DFT results

| compound | symmetry | case | method | remark | ΔE_sub [eV] |
|---|---|---|---|---|---|
| Sb2STe2 | No. 1 | germanium substituting for antimony (site 4 of 6), substituted fraction x = 1/12 | PBE+D3(BJ) | doubtful | 0.03 |
| In2GaAlO6 | P-6m2 | Cd substituting for Al, 1 in 4 | WC | doubtful: it includes the strain energy of another functional's geometry | 6.53 |